Simulation summary

compound	symmetry	case	functional	remark	result
W	Im$\bar{3}$m, cubic	periodically ordered alloy containing 1 As_W per 16 W lattice sites, charge-neutral W$_{15}$As cell with Pm-3m symmetry, uniaxial tensile loading along [100], all other stress components relaxed to zero	RPBE	-	true tensile stress σ at ε = 1% 3.08 GPa; true tensile stress σ at ε = 2.5% 7.32 GPa; true tensile stress σ at ε = 5% 13.0 GPa; true tensile stress σ at ε = 7.5% 17.2 GPa; true tensile stress σ at ε = 10% 19.9 GPa; true tensile stress σ at ε = 12.5% 21.5 GPa
amorphous oxide of In and Zn in the atomic ratio 1:2	-	O atom (bonded to 2 In and 2 Zn; 2.91 Å from the defect) at an O vacancy holding one H (charge +1; as H on metal; the missing O was bonded to 1 In and 3 Zn; nearest metals Zn at 1.9 Å, Zn at 2.0 Å, In at 2.3 Å, Zn at 2.6 Å and Zn at 3.4 Å)	HSE06 on r2SCAN geometries	such values missed their lab check; a learned potential made the glass	C_Q(¹⁷O) 2.45 MHz
Al$_{0.75}$Sc$_{0.25}$N with dual cation substitution by Mg (8.33%) and Zr (8.33%) in the layered-hexagonal (h-BN-type) phase, layers held planar	-	zero external stress, random alloy modelled by one Al$_{28}$Sc$_{12}$Zr$_{4}$Mg$_{4}$N$_{48}$ SQS	DFT (LDA)	not checked against measurements	total energy difference with respect to the wurtzite phase 11.0 meV per formula unit
Ga diffusion along the coincidence interface of Rh(111) with O-terminated α-quartz SiO2(0001)	-	matched at 13:4 surface cells, rotated by 13.9°, SiO2 strained by -1.5% and -1.5%	RPBE	the same calculation in r2SCAN missed its lab check; an idealized interface	energy of substitutional Ga relative to the lowest-energy Ga configuration there 0.38 eV; energy of the Ga_Rh–V_Rh pair relative to the most stable Ga state there 0.00 eV; energy penalty for Ga as an interstitial or interstitialcy relative to its most stable state there 0.55 eV
the reaction Ti(CH3)(NH2)Cp2* → Ti(CH3)Cp2* + NH2* on N/Ti-terminated TiN(100)	-	-	optB88-vdW//rev-vdW-DF2	the same calculation in rev-vdW-DF2 missed its lab check; the barrier may be too low, as DFT didn't follow the whole path	barrier height from the adsorbed reactant to the transition state 1.16 eV
the reaction MoCp(NO)* → Mo(Cp)* + NO* on Mo(111)	-	-	r2SCAN+rVV10//rev-vdW-DF2	this method puts whole depositions too far uphill	reaction energy with each species adsorbed separately -0.69 eV
beta-Ga2O3	C2/m	Be on Ga's site next to a vacancy of O, on the Ga site with 6 O neighbours at a mean 2.00 Å and the O site with 3 Ga neighbours at a mean 1.87 Å, net spin 1 μB at charge 0 and 0 μB at charge -1, in a metastable form at charge 0	DFT-HSE06	one charge is never the lowest (negative U)	(0/−1) thermodynamic transition level above the valence band edge 2.36 eV; (0/−1) thermodynamic transition level below the conduction band edge 1.85 eV
reaction Rh(hfac)(CO)2(g) + 3/4 Al(CH3)3(g) → Rh(s) + 3/4 Al(hfac)(CH3)2(g) + 1/2 CF3CHO(g) + 1/2 C2H4(g) + 2 CO(g)	-	hfac: hexafluoroacetylacetonate	r2SCAN+rVV10//rev-vdW-DF2	this method missed its lab check, putting depositions too far uphill	electronic reaction energy ΔE$_{r}$ 0.46 eV; reaction free energy ΔG(T = 200 °C, p$_{i}$ = 1 bar for each gas) -1.01 eV; reaction free energy ΔG(T = 300 °C, p$_{i}$ = 1 bar for each gas) -1.29 eV; reaction free energy ΔG(T = 400 °C, p$_{i}$ = 1 bar for each gas) -1.57 eV
bare (101) surface of anatase TiO$_{2}$	-	surface Ti atom (bonded to 5 O, and to N of the adsorbate; 0.8 Å below the adsorbate-free surface's top heavy atom) beside intact adsorbed aniline, surface concentration Γ = 0.86 nm⁻²	r2SCAN+rVV10	-	minimum Ti–O bond length 1.84 Å; maximum bond distance r$_{max}$(Ti–O) 2.04 Å; Ti–N bond length to the adsorbate 2.34 Å
GaN(0001) slab with a mixed top termination of 75% Ga–OH and 25% Ga–H$_{2}$O	-	C atom (in C2H5Zn; bonded to 2 H, C and Zn) of the adsorbed product of the step O-H* + ZnEt2 → O-ZnEt* + C2H6, surface concentration Γ = 0.95 nm⁻²	HSE06 ΔSCF on r2SCAN+rVV10 geometries	not checked against measurements; the slab has an unscreened polarization field; the surface is metastable, as it has a lower form; the product may have lower forms	core-level C 1s binding-energy shift relative to C bonded to 2 H, C and Zn in gaseous ZnEt2 -1.47 eV
monoclinic ZrO$_{2}$	-	O vacancy neighboring a La substitutional on Zr, charge -2, spin 1/2, on the O site with 3 Zr at a mean 2.09 Å, about C1 symmetry, nucleus: Zr with 6 O at 2.05 to 2.35 Å, 3.31 Å from the atom with the most spin	r2SCAN on HSE06 geometries	-	site spin magnetisation (Voronoi-cell integration) -0.019 electrons
CaTiO$_{3}$ (perovskite, 8 f.u. cell, 1 Pb in place of Ca)	-	no residual stress, S.G. Pm, a ≤ b ≤ c in the pseudocubic frame	PBEsol on r2SCAN+rVV10 geometries	not checked against measurements	mean Born dynamical charge of titanium in the a direction 7.00 e; average Born effective charge of Ti along the b axis 6.81 e; mean Z*$_{cc}$(Ti) 6.83 e; mean Born dynamical charge of oxygen in the a direction -3.19 e; average Born effective charge of O along the b axis -3.15 e; mean Z*$_{cc}$(O) -3.15 e
alpha-MoO$_{3}$	-	Au substitutional on Mo	DFT-HSE06	-	full width at half maximum of the emission band at 300 K for electron capture at charge +1 0.63 eV
V_Ga close to the coherent Al$_{0.5}$Ga$_{0.5}$N/GaN(0001) heterointerface, Al$_{0.5}$Ga$_{0.5}$N strained to GaN	-	1.0 Å deep in Al$_{0.5}$Ga$_{0.5}$N, from interface 2 (N-polar (000$\bar{1}$) GaN against Al$_{0.5}$Ga$_{0.5}$N), 4-fold N coordinated	TASK	one site in one model; one charge is only metastable; the defect moves or rebonds away from this site; a broken-symmetry spin state; the same calculation in HSE06 missed its lab check	thermodynamic charge-state transition energy (+2/+1) from the valence band top of GaN -0.68 eV
α-Al2O3	R-3c	Ga on Al's site next to interstitial O, charge -1, spin 1/2, about C1 symmetry, nucleus: Al with 7 O at 1.86 to 2.15 Å, 1.98 Å from the atom with the most spin, mean of 2 alike	PBEsol on HSE06 geometries	this charge is never the stable one; the isotropic part lacks core polarization	isotropic hyperfine parameter a for ²⁷Al -22.0 MHz; ²⁷Al anisotropic hyperfine constant b (A∥ = a + 2b) 0.78 MHz
C	Fd$\bar{3}$m, cubic	monovacancy neighboring a substitutional Mg impurity, charge +1, spin 3/2, about C2h symmetry, nucleus: C with 4 C at 1.49 to 1.55 Å, 1.49 Å from the atom with the most spin, mean of 2 alike	DD-PBE0 on HSE06 geometries	a state with opposed spins is lower; the ground state is unsure	¹³C Fermi contact term a -5.48 MHz; ¹³C anisotropic hyperfine parameter b (A∥ = a + 2b) 0.57 MHz; site spin magnetisation (Voronoi-cell integration) -0.002 electrons
amorphous In-Ga oxide (In:Ga = 1:1)	-	In atom (neighbours O at 2.08, 2.10, 2.12, 2.16 and 2.17 Å; nearest metal Ga at 3.26 Å; 1.92 Å from the defect) at an O vacancy (charge +2; the missing O was bonded to 1 In and 2 Ga; nearest metals Ga at 1.8 Å, In at 1.9 Å, Ga at 2.9 Å, Ga at 3.2 Å and In at 3.7 Å)	LAK ΔSCF on r2SCAN geometries	not checked against measurements; a learned potential made the glass; without the cell's charged background, about 0.2 eV higher per unit of positive charge	core-electron binding energy shift ΔCEBE of In 3d from the In mean in the defect-free film 0.07 eV
single Cl atom on free-standing graphene, V6 pore, 6 rim C–H terminations (one H per rim atom)	-	-	rev-vdW-DF2 on r2SCAN+rVV10 geometries	r2SCAN+rVV10 missed the one such barrier measured; partly strain, at r2SCAN+rVV10's lattice constant	transmission transition-state energy referenced to the adsorbed atom on the undefected layer 0.88 eV
surface reaction SiH$_{3}$Cl* → SiH$_{2}$Cl* + H* on CsCl-type RuSi (110), Ru/Si-terminated, carrying 7.2 Cl per nm² beforehand	-	surface cell area 0.97 nm²	RPBE//rev-vdW-DF2	not checked against measurements; the layer rearranges into a higher form than its reference, and a lower one may exist	reaction energy with each species adsorbed separately -0.16 eV
MgZn$_{3}$Se$_{4}$	P$\bar{4}$3m, cubic	Al substitutional on Mg, ordered alloy, chemical potentials referenced to the elemental phases	DFT-HSE06	not checked against measurements	E$_{form}$ (E$_{F}$ at midgap) 0.47 eV; equilibrium charge state for a mid-gap Fermi level 1 e; formation energy in the +1 charge state with the Fermi level at the valence band maximum -0.84 eV
Si$_{0.5}$Ge$_{0.5}$(100)-(2×1) with its dimer atoms each bearing one Cl	-	etch step (*Ge)(*Si)(*SiCl)GeCl + Cl(g) → (*Ge)(*SiCl)GeCl2 + *Si• (Cl• breaking the Ge-Si back bond, from the Ge side), at a site where one Ge atom starts bonded to Cl at 2.16, Si at 2.41, Si at 2.47, Ge at 2.44 Å, 1.22 nm² cell	r2SCAN+rVV10	its electronic state is in doubt; one random arrangement of the alloy; other bonds change too; without the halogen atom's spin-orbit coupling	ZPVE correction to ΔE$_{rxn}$ (product relative to separated reactants) 0.02 eV
OH-terminated a-SiO$_{2}$, 4.1 OH/nm²	-	etch step (*O)2Si(OH)2 + HF(g) + NH3(g) → (*O)2SiF(OH) + H2O(g) + NH3(g) (HF replacing OH, with NH3 as the proton's relay), site with one Si atom initially bonded to four O atoms (1.60, 1.63, 1.64, 1.64 Å), 1.45 nm² surface cell	rev-vdW-DF2//r2SCAN+rVV10	not checked against measurements; one patch of a glass that a learned potential made; one site of one small amorphous model; the surface is metastable, as it has a lower form	ΔE$_{r}$ from isolated reactants to desorbed products -0.20 eV; most favorable ΔE$_{r}$ among the sites examined, with reactants and products both at infinite separation -0.27 eV; ΔE from separated reactants to adsorbed products, prior to desorption -1.00 eV; E$_{des}$,total (both gaseous products) 0.81 eV
vapor-phase conversion of Rh(CH$_{3}$)$_{2}$Cl and Al(CH$_{3}$)$_{3}$ into Rh(CH$_{3}$)$_{3}$ and Al(CH$_{3}$)$_{2}$Cl by exchange of ligands	-	-	ωB97X-D3(BJ)	-	ΔS$_{rxn}$ at 298 K and 1 bar -8.6 J/(mol K); reaction zero-point energy change ΔE$_{ZPE}$ 2.9 kJ mol⁻¹
S-adsorbed Al(100) (θ = 6.3 S/nm², initially adsorbate-free surface)	-	1.27 nm² surface cell	r2SCAN+rVV10	a rebuilt layer, which a real surface needn't reach	⟨q$_{Bader}$⟩, added S, CN_Al = 3 -1.60 e; mean S-Al bond distance for added S coordinated to 3 Al 2.325 Å